Calculated properties

LuAlSi in Cmcm, orthorhombic, (111) single crystal, in-plane transport perpendicular to [1-10], fully diffuse surface scattering (p = 0) / r²SCAN + a Boltzmann size-effect model (remark: not checked against measurements; its bulk resistivity comes from a calculation that missed its lab check) / thin-film resistivity at 295 K and 5 nm thickness 28.3 μΩ-cm / thin-film resistivity at 295 K and 10 nm thickness 21.6 μΩ-cm / thin-film resistivity at 295 K and 20 nm thickness 17.6 μΩ-cm
single Mo adatom at a close-packed step of Pd(100) / DFT-PBEsol (remark: the same calculation in r2SCAN+rVV10 missed its lab check on metal adatoms; the adatom is metastable, as it's lower once it enters or rearranges the surface) / adatom binding energy at the foot of the step, relative to the free atom (negative if bound) -6.207 eV